[SevenNet-l3i5 (machine-learned potential)] tetragonal Al2Au2Pr (space group P4/nmm, #129), biaxially strained by -0.75% in the (110) plane: energy difference ΔE with respect to the unstrained lattice = 0.663 meV/atom, mean in-plane stress σ_∥ (positive = tensile) = -0.676 GPa
[SevenNet-l3i5 (machine-learned potential)] rhombohedral Cu2OSe (space group R-3m, #166) (remark: without LO-TO splitting): ω_max(Γ) = 250 1/cm
[PBE+D3(BJ)] hexagonal In2MgSiO6 (space group P-6m2, #187): theoretical density = 5.455 g/cc, mean nearest-neighbour (NN) spacing = 1.911 Å, lattice constant a = 3.387 Å, c-axis lattice parameter = 11.58 Å, average distance from the Mg site to its 3 nearest neighbors = 1.955 Å
[PBE] rock-salt TaC: DOS within ~0.2 eV of E_F = 0.322 states/eV per atom, Fermi-surface average of v_F = 9.436 10⁵ m/s
[PBE] Sr2BiH (space group P4/mmm): average volume per atom = 31.9 Å³/atom
[PBE] B2 RhMn: incompressibility = 186 GPa
[PBE] monoclinic Al2CuTi3 (space group P2/m, #10): E_f = -0.29 eV atom⁻¹
[PBEsol] tetragonal ordered Hf0.25Zr0.75O2 (space group I-42m, #121), under biaxial strain of +1.5% in the (110) plane, other dimensions fixed: electron band mass = 0.81 mₑ